Simulation summary

| formula | space group | functional | result |
|---|---|---|---|
| CrSnSbO$_{6}$ | P4$_{2}$nm, #102 | r2SCAN+U shifted to the HSE06 gap | refractive index at 589 nm (E ⊥ c) 2.00; index of refraction along c at a wavelength of 589 nm 2.12 |
| HgPSeS2 | P-1 | r2SCAN+rVV10 shifted to the HSE06 gap | principal refractive index at 589 nm (axis inclined 11° to c) 2.56; refractive index n for 589 nm light polarised nearly perpendicular to (010) 2.79; refractive index at 589 nm in a direction 20° from the a axis 3.10 |
| YBiO$_{4}$ | C2/c, #15 | r2SCAN shifted to the HSE06 gap | refractive index n$_{b}$ at 589 nm 2.33; refractive index at 589 nm in a direction 54° from the a axis 2.35; principal refractive index at 589 nm (axis inclined 13° to c) 2.45 |
| Rb$_{2}$SiAs$_{2}$ | Ibam, #72 | r2SCAN+rVV10 shifted to the HSE06 gap | refractive index along the a axis at 589 nm 2.54; refractive index n$_{b}$ at 589 nm 2.65; index of refraction along c at a wavelength of 589 nm 3.10 |
| Sr$_{2}$EuSbBr$_{3}$ | P4/mmm, #123 | r2SCAN+rVV10 shifted to the HSE06 gap | refractive index at 589 nm (E ⊥ c) 2.26; index of refraction along c at a wavelength of 589 nm 2.41 |
| Sr15Pd5O24 | R32 | r2SCAN shifted to the HSE06 gap | refractive index at 589 nm (E ⊥ c) 2.20; index of refraction along c at a wavelength of 589 nm 2.30 |
| C8H12FeN2O4S | Pmc21 | r2SCAN+rVV10 shifted to the HSE06 gap | refractive index along the a axis at 589 nm 1.70; refractive index n$_{b}$ at 589 nm 1.63; index of refraction along c at a wavelength of 589 nm 1.63 |
| Rb$_{3}$Cu$_{5}$O$_{4}$ | P2$_{1}$/c, #14 | r2SCAN shifted to the HSE06 gap | RI (λ = 589 nm, ⊥ ab plane) 2.00; refractive index n$_{b}$ at 589 nm 2.03; refractive index along the a axis at 589 nm 2.04 |
| K3Cu3Nb2S8 | C2/c | r2SCAN+rVV10 shifted to the HSE06 gap | refractive index n for 589 nm light polarised almost normal to the a–b plane 2.31; refractive index at 589 nm in a direction 8° from the a axis 2.48; refractive index n$_{b}$ at 589 nm 2.60 |
| Cs2TeBr2F4 | I4/mmm | r2SCAN+rVV10 shifted to the HSE06 gap | refractive index at 589 nm (E ⊥ c) 1.64; index of refraction along c at a wavelength of 589 nm 2.33 |
| CsRbThCl6 | P-31c | r2SCAN+rVV10 shifted to the HSE06 gap | refractive index at 589 nm (E ⊥ c) 1.61; index of refraction along c at a wavelength of 589 nm 1.59 |
| ordered LiIn$_{0.5}$Ga$_{0.5}$O$_{2}$ | P2/m, #10 | r2SCAN shifted to the HSE06 gap | refractive index at 589 nm normal to the bc plane 1.86; refractive index n$_{b}$ at 589 nm 1.91; index of refraction along c at a wavelength of 589 nm 1.93 |
| BaPdO$_{3}$ | C2/m, #12 | r2SCAN shifted to the HSE06 gap | refractive index at 589 nm normal to the bc plane 2.32; refractive index n$_{b}$ at 589 nm 2.33; index of refraction along c at a wavelength of 589 nm 2.66 |
| Cr$_{2}$Se$_{3}$ (chromium(III) selenide) | R$\bar{3}$c, #167 | r2SCAN shifted to the HSE06 gap | refractive index at 589 nm (E ⊥ c) 3.61; index of refraction along c at a wavelength of 589 nm 3.42 |
| Cr$_{3}$(P$_{2}$O$_{7}$)$_{2}$ | P$\bar{1}$, #2 | r2SCAN+U shifted to the HSE06 gap | principal refractive index at 589 nm (axis inclined 35° to c) 1.77; refractive index at 589 nm in a direction 46° from the a axis 1.77; RI at 589 nm (vibration direction 34° from b) 1.80 |
| RaLa2ZnO5 | I4/mcm | r2SCAN shifted to the HSE06 gap | refractive index at 589 nm (E ⊥ c) 2.09; index of refraction along c at a wavelength of 589 nm 2.07 |